DFT results

SnGa2Mg5 (I4/mcm) was studied in DFT-r2SCAN, where its absorption of a small sphere in water (400 to 700 nm) equals 10 μm²/μm³ and its absorption of a small sphere in water (700 to 1350 nm) equals 3.4 μm²/μm³. simple cubic barium bismuth oxide was studied in DFT-r2SCAN, where its absorption of a small sphere in water (400 to 700 nm) equals 4.3 μm²/μm³ and its absorption of a small sphere in water (700 to 1350 nm) equals 41 μm²/μm³. AlPt6Mg (P4/mmm) was studied in DFT-r2SCAN, where its absorption of a small sphere in water (400 to 700 nm) equals 11 μm²/μm³ and its absorption of a small sphere in water (700 to 1350 nm) equals 4.7 μm²/μm³. orthorhombic Re2U was studied in DFT-r2SCAN, where its absorption of a small sphere in water (400 to 700 nm) equals 9.0 μm²/μm³ and its absorption of a small sphere in water (700 to 1350 nm) equals 2.8 μm²/μm³. Co2SrP4 (I4/mmm) was studied in DFT-r2SCAN, where its absorption of a small sphere in water (400 to 700 nm) equals 15 μm²/μm³ and its absorption of a small sphere in water (700 to 1350 nm) equals 9.4 μm²/μm³. Within DFT-r2SCAN, L12 Pd3Mn (Pm-3m) is found to have an absorption of a small sphere in water (400 to 700 nm) of 16 μm²/μm³ and an absorption of a small sphere in water (700 to 1350 nm) of 4.6 μm²/μm³. Within DFT-r2SCAN, InAgCa (Imm2) is found to have an absorption of a small sphere in water (400 to 700 nm) of 23 μm²/μm³ and an absorption of a small sphere in water (700 to 1350 nm) of 4.5 μm²/μm³. VNbTi2 (F-43m) was studied in DFT-r2SCAN, where its absorption of a small sphere in water (400 to 700 nm) equals 12 μm²/μm³ and its absorption of a small sphere in water (700 to 1350 nm) equals 5.4 μm²/μm³. SnIrZr6 (Pm-3) was studied in DFT-r2SCAN, where its absorption of a small sphere in water (400 to 700 nm) equals 15 μm²/μm³ and its absorption of a small sphere in water (700 to 1350 nm) equals 3.3 μm²/μm³. Within DFT-r2SCAN, Pt4PdMg (P21/m) is found to have an absorption of a small sphere in water (400 to 700 nm) of 16 μm²/μm³ and an absorption of a small sphere in water (700 to 1350 nm) of 3.0 μm²/μm³. Within DFT-r2SCAN, Fe2RuSi (Pmmm) is found to have an absorption of a small sphere in water (400 to 700 nm) of 12 μm²/μm³ and an absorption of a small sphere in water (700 to 1350 nm) of 3.4 μm²/μm³. PdRh2Y4 (R-3m) was studied in DFT-r2SCAN, where its absorption of a small sphere in water (400 to 700 nm) equals 22 μm²/μm³ and its absorption of a small sphere in water (700 to 1350 nm) equals 6.5 μm²/μm³.